DFT results

When YbCaC2Br (P-1, no. 2) is calculated with r²SCAN, the imaginary dielectric function ε2 (interband only) at 3 eV is 2.2 and the imaginary dielectric function ε2 (interband only) at 5 eV is 2.6. We ran r²SCAN on TaHfN (P3m1, no. 156) and found that its imaginary dielectric function ε2 (interband only) at 0.5 eV is 32, its imaginary dielectric function ε2 (interband only) at 0.75 eV is 36, its imaginary dielectric function ε2 (interband only) at 1 eV is 38, its imaginary dielectric function ε2 (interband only) at 1.25 eV is 31, its imaginary dielectric function ε2 (interband only) at 1.5 eV is 27 and its imaginary dielectric function ε2 (interband only) at 2 eV is 19. We ran r²SCAN on Ru4V3Mg (P4/mmm, no. 123) and found that its imaginary dielectric function ε2 (interband only) at 0.5 eV is 47, its imaginary dielectric function ε2 (interband only) at 0.75 eV is 43, its imaginary dielectric function ε2 (interband only) at 1 eV is 38, its imaginary dielectric function ε2 (interband only) at 1.25 eV is 32, its imaginary dielectric function ε2 (interband only) at 1.5 eV is 38 and its imaginary dielectric function ε2 (interband only) at 2 eV is 50. When Hf4AuN2S (P-6m2, no. 187) is calculated with r²SCAN, the imaginary dielectric function ε2 (interband only) at 0.5 eV is 34, the imaginary dielectric function ε2 (interband only) at 0.75 eV is 41, the imaginary dielectric function ε2 (interband only) at 1 eV is 47, the imaginary dielectric function ε2 (interband only) at 1.25 eV is 46, the imaginary dielectric function ε2 (interband only) at 1.5 eV is 35 and the imaginary dielectric function ε2 (interband only) at 2 eV is 19. When Ga2Ti4CN (P-3m1, no. 164) is calculated with r²SCAN, the imaginary dielectric function ε2 (interband only) at 0.5 eV is 35, the imaginary dielectric function ε2 (interband only) at 0.75 eV is 37, the imaginary dielectric function ε2 (interband only) at 1 eV is 29, the imaginary dielectric function ε2 (interband only) at 1.25 eV is 24, the imaginary dielectric function ε2 (interband only) at 1.5 eV is 22 and the imaginary dielectric function ε2 (interband only) at 2 eV is 22. We ran r²SCAN on MgBa3 (P4/mmm, no. 123) and found that its imaginary dielectric function ε2 (interband only) at 0.5 eV is 31, its imaginary dielectric function ε2 (interband only) at 0.75 eV is 24, its imaginary dielectric function ε2 (interband only) at 1 eV is 24, its imaginary dielectric function ε2 (interband only) at 1.25 eV is 19, its imaginary dielectric function ε2 (interband only) at 1.5 eV is 14 and its imaginary dielectric function ε2 (interband only) at 2 eV is 7.4. When ZrGd3O (Pm-3m, no. 221) is calculated with r²SCAN, the imaginary dielectric function ε2 (interband only) at 0.5 eV is 68, the imaginary dielectric function ε2 (interband only) at 0.75 eV is 41, the imaginary dielectric function ε2 (interband only) at 1 eV is 33, the imaginary dielectric function ε2 (interband only) at 1.25 eV is 31, the imaginary dielectric function ε2 (interband only) at 1.5 eV is 24 and the imaginary dielectric function ε2 (interband only) at 2 eV is 18. We ran r²SCAN on ZrCrAs (P-62m) and found that its imaginary dielectric function ε2 (interband only) at 0.5 eV is 39, its imaginary dielectric function ε2 (interband only) at 0.75 eV is 43, its imaginary dielectric function ε2 (interband only) at 1 eV is 29, its imaginary dielectric function ε2 (interband only) at 1.25 eV is 23, its imaginary dielectric function ε2 (interband only) at 1.5 eV is 22 and its imaginary dielectric function ε2 (interband only) at 2 eV is 22. When PrH2 (Fm-3m) is calculated with r²SCAN, the imaginary dielectric function ε2 (interband only) at 3 eV is 9.0 and the imaginary dielectric function ε2 (interband only) at 5 eV is 4.9. We ran r²SCAN on tetragonal Ni12P5 and found that its imaginary dielectric function ε2 (interband only) at 0.5 eV is 58, its imaginary dielectric function ε2 (interband only) at 0.75 eV is 35, its imaginary dielectric function ε2 (interband only) at 1 eV is 36, its imaginary dielectric function ε2 (interband only) at 1.25 eV is 30, its imaginary dielectric function ε2 (interband only) at 1.5 eV is 25 and its imaginary dielectric function ε2 (interband only) at 2 eV is 18. We ran r²SCAN on Sn2AsS (R-3m, no. 166) and found that its imaginary dielectric function ε2 (interband only) at 3 eV is 20 and its imaginary dielectric function ε2 (interband only) at 5 eV is 4.3. We ran r²SCAN on GaRh2 (Pnma, no. 62) and found that its imaginary dielectric function ε2 (interband only) at 3 eV is 14 and its imaginary dielectric function ε2 (interband only) at 5 eV is 6.4.